Simulation summary

arsenic vacancy near the interface between Al2O3 and Ga-terminated GaAs(001), 1.7 Å into the GaAs from interface 1, the upper cation-terminated (001) face of GaAs against Al2O3, at a site bonded to 4 Ga by TASK (remark: one site in one model; shallow levels aren't counted; the defect moves or rebonds away from this site; includes a wider rearrangement of the stack; a lower state of another sort isn't counted) => equilibrium trap charge state with the Fermi level at E_v of GaAs 1 e, stable charge state at the CBM of GaAs -3 e